HSE06@PBE gives SrHI (P4/nmm, No. 129) a computed smallest direct gap of 4.136 eV.